Simulation summary

According to PBEsol on r²SCAN geometries, the recoil ejection of H from the surface of Si(110) surface capped with one H per outermost atom and then modified by adding HF at an areal density of 2.4 nm⁻² (kick along the outward normal to the H atom, which has 1 H-Si bond to the surface and lies 0.70 Å below the highest atom, 1.25 nm² cell at 0 K) (remark: the same calculation in r2SCAN missed its lab check on differences between elements' cohesive energies) has an unrelaxed binding energy of H (cost of removal as a neutral atom, all atoms fixed) of 3.65 eV.